First-principles data

PBEsol predicts that a neutral vacancy on the P sublattice in B1 americium phosphide (32-atom cell) has an average DOS within approximately ±0.4 eV of the Fermi level of 2.073 states/eV per atom, a spin polarization P close to the Fermi level of 97.08 %, a M_tot per cell of 98.94 Bohr magnetons and a maximum spin magnetic moment on a single atom of 5.871 Bohr magnetons. SOGGA predicts that PtPd2Tl (P4/mmm) has an average DOS within approximately ±0.4 eV of the Fermi level of 0.813 states/eV per atom. r2SCAN+SOC predicts that In substituting for Ag in Ag (Fm-3m) (1 in 27) (remark: doubtful) has an average DOS within approximately ±0.4 eV of the Fermi level of 0.305 states/eV per atom. vdW-DF3-opt1 gives Cd incorporated on the Al sublattice in AlIn2 (C2/c) (1 in 8) (remark: doubtful) an average DOS within approximately ±0.4 eV of the Fermi level of 0.409 states/eV per atom. r2SCAN+SOC gives Cd substituting for Ga (site 1 of 3) in Ga3AlP2Sb2 (R3m) (1 in 12) an average DOS within approximately ±0.4 eV of the Fermi level of 0.109 states/eV per atom. PBEsol predicts that Ba2Mg3In4Al (C222) has an average DOS within approximately ±0.4 eV of the Fermi level of 0.449 states/eV per atom. HSE06 predicts that Ir5PtSc6 (Cmmm) has an average DOS within approximately ±0.4 eV of the Fermi level of 0.241 states/eV per atom. PBEsol predicts that Ni substituting for Rh (13-fold site) in MoRh3Al2 (P4/mmm) (1 in 12) has an average DOS within approximately ±0.4 eV of the Fermi level of 0.442 states/eV per atom. HSE12 predicts that thallium monotelluride (C2/c) (remark: doubtful) has an average DOS within approximately ±0.4 eV of the Fermi level of 0.210 states/eV per atom. HSE06 predicts that a neutral vacancy on the Al sublattice in AlCoTi (I4mm) (27-atom cell) has an average DOS within approximately ±0.4 eV of the Fermi level of 0.561 states/eV per atom. LDA gives In incorporated on the Ge sublattice (site 1 of 4) in C2Ge3 (I-4m2) (3.33% In) an average DOS within approximately ±0.4 eV of the Fermi level of 0.093 states/eV per atom. r2SCAN+rVV10 gives neutral antisite Ru on the Al sublattice in AlGaPdRu (Pmmm) (32-atom cell) an average DOS within approximately ±0.4 eV of the Fermi level of 0.398 states/eV per atom. LDA gives Ba2GaPdRh (P4/nmm) an average DOS within approximately ±0.4 eV of the Fermi level of 0.474 states/eV per atom. HSE06 gives a neutral vacancy on the Mg sublattice (next to 1 Al, 10 Mg and 1 Sn) in AlMg14Sn (P312) (48-atom cell) an average DOS within approximately ±0.4 eV of the Fermi level of 0.388 states/eV per atom. HSE06 gives Cu substituting for Rh in TaRh2Zn (I4/mmm) (1 in 16) an average DOS within approximately ±0.4 eV of the Fermi level of 0.307 states/eV per atom. SCAN+rVV10 predicts that Pt2W (Immm) has an average DOS within approximately ±0.4 eV of the Fermi level of 0.481 states/eV per atom.